Simulation summary

[r2SCAN+rVV10] Mo(110), with half a layer of O in threefold hollows (2×1), surface Mo atom (bonded to O and 10 Mo, and to C of the adsorbate; 0.9 Å below the adsorbate-free surface's top heavy atom) beside intact adsorbed AlMe3, coverage 0.89 per nm² (remark: at best metastable, as a reacted form is lower): length of the Mo–O bond = 2.14 angstrom, minimum bond distance r_min(Mo–Mo) = 2.61 angstrom, d_max(Mo–Mo) = 3.30 angstrom, Mo(surface)-C(adsorbate) bond distance = 2.33 angstrom
[r2SCAN+rVV10] wurtzite AlN containing 16.7 at.% lanthanum relative to total cations, stress-free, Al₄₀La₈N₄₈ SQS supercell, one configuration: mean Bader net atomic charge on aluminum = 2.48 e, mean Bader net atomic charge on lanthanum = 1.81 e, mean Bader net atomic charge on nitrogen = -2.37 e
[DFT-HSE06] Si-I, substitutional Cd, lowest formation energy configuration for each q: change in defect formation energy at -1.5% volumetric strain under hydrostatic deformation, charge state -1, Fermi level at the VBM = 93 meV, change in defect formation energy at +1.5% volumetric strain under hydrostatic deformation, charge state -1, Fermi level at the VBM = -93 meV, formation energy relative to the unstrained crystal at -2% biaxial strain in the (001) plane, most stable orientation, defect charge -1, Fermi energy at the valence band edge = -27 meV, formation energy relative to the unstrained crystal at +2% biaxial strain in the (001) plane, most stable orientation, defect charge -1, Fermi energy at the valence band edge = -413 meV, formation enthalpy change of the defect in charge state -1 with uniaxial loading along [110] to -1% strain, preferred orientation, Fermi energy at the valence-band edge = -88 meV, formation enthalpy change of the defect in charge state -1 with uniaxial loading along [110] to +1% strain, preferred orientation, Fermi energy at the valence-band edge = -104 meV
[TASK on r2SCAN+rVV10 geometries] short-circuited capacitor of orthorhombic Pca2_1 Hf₀.₅Zr₀.₅O₂(001) with NbN(001) electrodes, d = 8 cation planes, ordered cation sublattice, B1-phase NbN strained to be commensurate with the film, one domain, abrupt junctions, P referred to the cubic fluorite parent phase (remark: not checked against measurements; the electrode is strained by up to 6.6%; the film became distorted at an interface): out-of-plane electric field E_film (negative if opposed to the polarization P) = -4.9 MV/cm
[rev-vdW-DF2] Mn_2 on graphene, most stable configuration found, no reaction with the surface (remark: the same calculation in r2SCAN+rVV10 missed its lab check): island binding energy per atom with respect to well-separated adatoms (> 0 if bound) = 0.64 eV, single-atom removal energy, referenced to an isolated adatom on the surface = 1.28 eV, Eb = (E_slab + n E_atom − E_cluster/slab)/n = 0.84 eV
[r2SCAN-D4//PBE0-D3(BJ)] gas-phase reaction Ir(acac)(cod) → Ir(cod) + acac, acac: acetylacetonato, cod: 1,5-cyclooctadiene (remark: not checked against measurements): bond dissociation enthalpy, ΔH_298 = 491.1 kJ/mol
[a collision-limit estimate on ωB97M-V//PBE0-D3(BJ)] gas-phase reaction Ge(NMe2)3 → Ge(NMe2)2 + NMe2 (remark: not checked against measurements): log10 of the upper limit to the high-pressure-limit rate constant (s⁻¹) at 200 °C = 8.5, log10 of the upper limit to the high-pressure-limit rate constant (s⁻¹) at 300 °C = 10.4, log10 of the upper limit to the high-pressure-limit rate constant (s⁻¹) at 400 °C = 11.7
[r2SCAN on HSE06 geometries] HfZrO₄ in Pc, monoclinic, Hf vacancy, polar orthorhombic phase, Hf and Zr in alternate (001) planes, charge -1, spin 1/2, about C1 symmetry, nucleus: O with 1 O at 1.32 Å, 1 Hf at 2.26 Å and 1 Zr at 2.42 Å, 1.32 Å from the atom with the most spin (remark: the state is in doubt; in a test radical the isotropic part was over 25% off the all-electron value): a_iso(¹⁷O) = -53.8 MHz, ¹⁷O anisotropic HFCC A_aniso (A∥ = A_iso + 2A_aniso) = -59.0 MHz
[PBE0-D3(BJ)] gas-phase reaction AlH2(NMe2) → AlH + HNMe2 (remark: not checked against measurements): enthalpy of reaction at 298 K = 214.3 kJ/mol, ΔS(298 K, 1 bar) for the reaction = 146 J/(mol K)
[rev-vdW-DF2] MoAl₅ in P6₃22, hexagonal: energy change on transforming this structure into a R3̄c polymorph = 0.006 eV per atom, energy change on transforming this structure into a P321 polymorph = 0.004 eV per atom
[r2SCAN+rVV10] HfI₄ on an amorphous Si₂N₂O substrate functionalized with NH₂ (1.7/nm²), OH (3.4/nm²) and NH (3.4/nm²), coverage 0.85 × 10¹⁴ cm⁻², molecular state (remark: one small patch, and a learned potential made the glass; the surface is metastable, as it has a lower form; a bond of the surface opens): net atoms-in-molecules (Bader) charge on the adsorbate = -0.08 e, vacuum level shift ΔE_vac due to adsorption = 1.84 eV
[r2SCAN-D4//ωB97X-D3(BJ)] gas-phase dissociative ionization e⁻ + In(allyl)Me → InMe + allyl⁺ + 2 e⁻ (remark: not checked against measurements): thermodynamic threshold (T = 0 K) = 8.82 eV
[transition-state theory on RPBE//r2SCAN+rVV10] clean Si(001)-2×1 covered by a two-atomic-layer Ge overlayer, reaction Ge2H6(g) → GeH3* + GeH3* (dissociative adsorption; the two halves go to facing atoms of two dimer rows) at whichever two nearby dimer atoms give the lowest path (bare Ge and bare Ge), A = 2.36 nm² per surface cell (remark: r2SCAN+rVV10 missed its lab check on barriers): base-10 logarithm of the per-site rate (s⁻¹, per free site) of barrier crossing from the gas at 1 Torr and 400 °C = -7.1, base-10 logarithm of the per-site rate (s⁻¹, per free site) of barrier crossing from the gas at 1 Torr and 600 °C = -5.1, base-10 logarithm of the per-site rate (s⁻¹, per free site) of barrier crossing from the gas at 1 Torr and 800 °C = -3.8, base-10 logarithm of the per-site rate (s⁻¹, per free site) of barrier crossing from the gas at 1 Torr and 1000 °C = -2.9
[HSE06 on r2SCAN geometries] InGaZnO₄ (amorphous, low density, 5.53 g/cm³), O atom (bonded to 1 In, 1 Ga and 1 Zn at 1.85 to 2.09 Å), defect-free quenched configuration #2 (remark: such values missed their lab check; a learned potential made the glass): ¹⁷O quadrupolar coupling constant C_Q = 4.44 MHz
[rev-vdW-DF2] SiH₃SiH₂ adsorbed on the Cp-precovered, Ni/Si-terminated NiSi(111) surface (1.9 Cp/nm²), in-plane cell area 1.54 nm² (remark: this method missed its lab check on clean surfaces): energy of formation from SiH₄(g) and H₂(g) = -1.06 eV
[r2SCAN ΔSCF on r2SCAN+rVV10 geometries] clean CoSi₂(111) with the surface stacking sequence Si/Co/Si, C atom (bonded to 2 O and C) of intact adsorbed acetic acid, 0.91 nm⁻² coverage (remark: not checked against measurements; at best metastable, as a reacted form is lower): C 1s core-level shift relative to C bonded to 2 O and one C in gas-phase AcOH after adding the work function of the adsorbate-free surface = -2.25 eV, C 1s BE shift due to initial-state effects (reference: C attached to 2 O and one other C in an isolated AcOH molecule, after addition of the work function of the surface without adsorbate) = 2.69 eV, screening contribution to the C 1s binding energy shift with respect to C bound to 2 O and C in gaseous AcOH (adsorbate-free surface work function added) = -4.94 eV
[PBE0-D3(BJ)//ωB97X-D3(BJ)] polar dissociation of an isolated CH₃CF₂CH₃ molecule to CH₃CFCH₃⁺ and F⁻ by electron impact, parent molecule: 2,2-difluoropropane (remark: not checked against measurements): thermodynamic threshold (T = 0 K) = 8.91 eV
[B2GP-PLYP-D3(BJ)//ωB97X-D3(BJ)] gas-phase dissociation Ir(cod) → Ir + cod, cod: 1,5-cyclooctadiene (remark: not checked against measurements; includes a large, rough spin-orbit shift): D_0 = 3.52 eV
[r2SCAN+rVV10] bare Ru(0001), reaction HfCl4 → HfCl3* + Cl* at a full inhibitor layer of butanethiol (bound by BuSH → C4H9S* + ½ H2; 5.7 per nm²), 1.57 nm² cell (remark: not checked against measurements; the inhibitors move aside, over an unknown barrier; the top may be a constrained point on the way into the layer): ΔETS (vs. separated reactants) = 1.57 eV, inhibitor-induced shift in transition-state energy (inhibited minus uninhibited surface, each at its best site) = 4.39 eV
[PW6B95-D3(BJ)//ωB97X-D3(BJ)] gas-phase oxidative addition WCp2 + SiH4 → WH(SiH3)Cp2 (remark: the same calculation in ωB97M-V missed its lab check on activation energies; spin-contaminated; strong spin-orbit coupling is left out): activation enthalpy at 298 K relative to the separated reactants on the singlet surface = 19.2 kJ/mol
[r2SCAN+rVV10] Hf₀.₅Zr₀.₅O₂ (polar orthorhombic, Pca2_1) co-doped with Al on 12.5% and Ti on 6.25% of cation sites, with charge-compensating vacancies on 3.12% of the O sublattice, stress-free, Hf₁₃Zr₁₃Al₄Ti₂O₆₂ SQS supercell, one configuration (remark: a more distorted form of the stress-free polar phase is lower): Al effective coordination number = 4.9, d_mean(Al), bond length = 1.867 angstrom, Hf effective coordination number = 6.1, d_mean(Hf), bond length = 2.098 angstrom, Zr effective coordination number = 6.5, d_mean(Zr), bond length = 2.136 angstrom
[transition-state theory on r2SCAN+rVV10] amorphous SiO₂ film surface with an areal OH density of 4.1/nm², reaction [CH3O3S]* + MoCl5 → Cl* + [CH3O3S]MoCl4 at a full inhibitor layer of methanesulfonic acid (bound by MeSO3H + OH* → CH3SO3* + H2O; 3.4 per nm²), 1.45 nm² supercell, gas pressure 10 Pa (remark: not checked against measurements; a structure isn't fully relaxed; from a constrained structure, not a true saddle; one patch of a glass that a learned potential made; the slab has a lower form; with estimated vibrations): log₁₀ of the net reaction rate per surface site (s⁻¹) at 250 °C, side reactions ignored = -5.1, log₁₀ of the net reaction rate per surface site (s⁻¹) at 400 °C, side reactions ignored = -4.1, log₁₀ of the net reaction rate per surface site (s⁻¹) at 550 °C, side reactions ignored = -3.4
[rev-vdW-DF2] H-transfer step from adsorbed CH₂CH to the Rh(111) surface, CH₂CH* → C₂H₂* + H*: dTS(C-H), breaking bond = 1.50 angstrom, abs(ν_imag) at the TS, rigid slab = 757 cm-1, net atomic Bader charges summed over the adsorbate in the transition state = -0.25 e, E_ZPE(TS) − E_ZPE(IS) = -0.10 eV
[harmonic transition-state theory on RPBE//rev-vdW-DF2] surface dissociation step CH₃NHCHCH₂* + * → CH₃NHCHCH* + H* on Co/Si-terminated CoSi(100): 200 °C forward rate constant, log10(k/s⁻¹) = 7.0, 300 °C forward rate constant, log10(k/s⁻¹) = 8.3, 400 °C forward rate constant, log10(k/s⁻¹) = 9.2, log10(k_rev/s⁻¹) at 300 °C, per site at unit coverages = 9.3, log10 of the reactive sticking coefficient at 300 °C = -4.7
[DFT-HSE06] SiO₂/Si₀.₇₅Ge₀.₂₅(001) stack with the Si₀.₇₅Ge₀.₂₅ coherently strained to silicon, O atom (bonded to 2 Si at 1.65 Å with an angle of 150°; 3.8 Å from the defect's centre; 0.2 Å into the Si0.75Ge0.25 from the interface) at interstitial H (charge +1; 3.8 Å into the Si0.75Ge0.25 from the interface) in a stack (remark: one small model of the interface; the alloy is an ordered stand-in): ground-state O partial charge from intrinsic atomic orbitals = -0.88 e
[transition-state theory on rev-vdW-DF2//r2SCAN+rVV10] amorphous HfO₂ film surface with an areal OH density of 6.7/nm², reaction O-H* + MoCl5 → O-MoCl4* + HCl at a full inhibitor layer of butylphosphonic acid (bound by BuPO3H2 + OH* → PC4H10O3* + H2O; 3.3 per nm²), less one molecule per cell,, 1.19 nm² supercell, gas pressure 10 Pa (remark: not checked against measurements; a product has no bond to the surface, and might desorb; one patch of a glass that a learned potential made; the separated products may be too high; with estimated vibrations): Ea,des of the gaseous product at 400 °C (Arrhenius) = 0.52 eV, log10[k_des(product) (s⁻¹)] at 400 °C = 12.9
[RPBE] Co in P6₃/mmc, hexagonal, substitutional Hf solute on the Co site at the core of a basal-slip ⟨a⟩ edge dislocation, 1/3⟨11-20⟩(0001) slip system, line direction ξ = ⟨1-100⟩, 1 defect per 8.7 Å of line length: distance between Hf and its closest neighboring atom at the core = 2.57 angstrom, q_Löwdin(Hf) at the dislocation core = -0.28 e, Hirshfeld magnetic moment of Hf at the dislocation core = 0.41 μ_B, distance from the dislocation core center to the most stable site = 2.2 angstrom, Voronoi excess volume of its most favourable core site before segregation = 5.4 %
[DD-PBE0 on HSE06 geometries] zinc-blende GaAs in F-43m, Ga on As's site, charge -1, spin 1/2, about C3v symmetry, nucleus: Ga with 4 As at 2.46 Å, 6.23 Å from the atom with the most spin, mean of 3 alike (remark: the isotropic part lacks core polarization): ⁶⁹Ga isotropic hyperfine coupling = 35.5 MHz, ⁶⁹Ga anisotropic hyperfine parameter b (A∥ = a + 2b) = 5.73 MHz
[DFT-r2SCAN] amorphous indium gallium zinc oxide with an atomic ratio of In:Ga:Zn = 10:1:1, 13 O atoms (those within 4 Å of the defect) at an O vacancy (charge +2; the missing O was bonded to 4 In; nearest metals In at 2.1 Å, In at 2.3 Å, In at 2.7 Å, In at 2.9 Å and In at 3.2 Å) (remark: not checked against measurements; a learned potential made the glass; without the cell's charged background, about 0.2 eV higher per unit of positive charge): mean initial-state O 1s core-level shift (CLS) in binding energy vs. the same atoms without the defect = 0.07 eV
[transition-state theory on PBE0-D3(BJ)] gas-phase reaction Mo(MeCp)(CO)2(NO) + NH3 → Mo(NH2)(CO)2(NO) + MeCpH (remark: not checked against measurements; the saddle lies below the separated products; the barrier from the reactants' complex may be much higher): decadic logarithm of the rate per molecule (s⁻¹) at T = 200 °C with 100 Pa of the co-reactant = -13.5, decadic logarithm of the rate per molecule (s⁻¹) at T = 300 °C with 100 Pa of the co-reactant = -10.8, decadic logarithm of the rate per molecule (s⁻¹) at T = 400 °C with 100 Pa of the co-reactant = -8.8
[scalar-relativistic Hartree-Fock] isolated neutral Zn–Cs diatomic system, lowest-energy electronic solution found, vs. two non-interacting atoms (remark: not checked against measurements): interaction energy at a separation of 0.7 Å = 781.4 eV, interaction energy at a separation of 0.8 Å = 474.5 eV, interaction energy at a separation of 0.9 Å = 290.4 eV, interaction energy at a separation of 1 Å = 182.4 eV, interaction energy at a separation of 1.1 Å = 118.8 eV, interaction energy at a separation of 1.2 Å = 80.02 eV
[RPBE//r2SCAN+rVV10] LiF(100), reaction Li* + F* + H2(g) → LiH* + HF(g) at a top Li atom (originally bonded to 5 F), surface area of 1.18 nm² per cell (remark: not checked against measurements): reaction energy of the ligand's uptake = 2.38 eV